DFT results

Crystal & Space group & Theory & Remark & Formation energy per atom [eV/atom] & experiment \\
\hline
CdY2ScC & P4/mmm & PBEsol & - & -0.43 & - \\
H$_{6}$PtZn & R-3 & mBEEF & - & 0.12 & - \\
modderite (AsCo) & - & LDA & - & -0.43 & formation enthalpy -56.9 kJ/mol \\
In2PBi & I-42d & PET-MAD-S 1.6+D3(BJ) (machine-learned potential) & - & -0.16 & - \\
CuMoPt & I4mm & vdW-DF-cx & doubtful: it includes the strain energy of another functional's geometry & -0.08 & - \\
Cd$_{4}$MgSe$_{3}$Te$_{2}$ & R3m & rVV10 & doubtful: it includes the strain energy of another functional's geometry & -0.59 & - \\
TaTi2AlB8 & P6/mmm & MS-PBEl & doubtful: it includes the strain energy of another functional's geometry & -0.69 & - \\
AgAlCuSc & F-43m & r²SCAN & - & -0.36 & - \\
CaNPt & P4$_{2}$/mmc & PBEsol & - & -0.77 & - \\
InMgRhTi & F-43m & LAK & - & -0.43 & - \\
Ru$_{3}$Ta$_{2}$Zr & P4/mmm & PBEsol & - & -0.40 & - \\
Ca$_{4}$MgSTe$_{4}$ & Immm & MS-PBEl & - & -1.59 & - \\
Mo3PdSe8 & R-3 & PBEsol & - & -0.26 & - \\
LaZr$_{3}$ & P4/mmm & vdW-DF-cx & - & 0.11 & - \\
Cu$_{2}$HgSSiTe$_{3}$ & Cm & PET-OMat-S (machine-learned potential) & - & -0.17 & - \\
Cu3TaSe4 & P-43m & TM & - & -0.20 & - \\